At the ωB97M-V//ωB97X-D3(BJ) level, gaseous MeNO2 (name: nitromethane) shows a contribution of oxygen 2p atomic orbitals to the molecular orbital holding the excess electron in the relaxed anion of 53 %, a contribution of nitrogen 2p atomic orbitals to the molecular orbital holding the excess electron in the relaxed anion of 32 %, a contribution of hydrogen 1s atomic orbitals to the molecular orbital holding the excess electron in the relaxed anion of 5 %, a fraction of the relaxed anion's excess-electron orbital outside the occupied free-atom shells of 6 % and a root-mean-square (RMS) radius of the orbital occupied by the extra electron in the geometry-optimized anion of 1.6 Å.